First-principles data

| crystal | case | method | remark | result |
|---|---|---|---|---|
| hydroxylated monoclinic HfO2(-111), with 2.3 terminal OH and 2.3 bridging OH per nm² | surface Hf atom (bonded to 6 O, and to N of the adsorbate; 1.9 Å below the adsorbate-free surface's top heavy atom) beside the adsorbed product of the step OH* + aniline → NHPh* + H2O, coverage 0.76 per nm² | HSE06 ΔSCF on r2SCAN+rVV10 geometries | its lab check passed, but had no case like this; the product may have lower forms; less sure for a transition metal in a compound | XPS chemical shift of Hf 4f7/2 from the substrate component -0.31 eV |
| silanol-terminated SiO2 (α-cristobalite, (101) face) with 4.9 single ≡Si–OH sites per nm² | Hf atom (in C6H20HfLaN3O2; bonded to O and 3 N) of the adsorbed product of the step La-O-H* + Hf(NMe2)4 → La-O-Hf(NMe2)3* + HNMe2 (earlier: LaCp3 binds at O-H and loses Cp as CpH, then H2O replaces the grafted group's Cp with OH, releasing CpH (twice)), θ = 0.61 nm⁻² | r2SCAN ΔSCF on r2SCAN+rVV10 geometries | not checked against measurements; the product may have lower forms; less sure, as electrons probably drifted into a level that the hole pulls down; less sure for a transition metal in a compound | Hf 4f7/2 binding energy shift relative to Hf bonded to 4 N in gas-phase Hf(NMe2)4 0.41 eV; final-state (screening) part of the Hf 4f7/2 shift (relative to Hf bonded to 4 N in gaseous Hf(NMe2)4) -0.40 eV |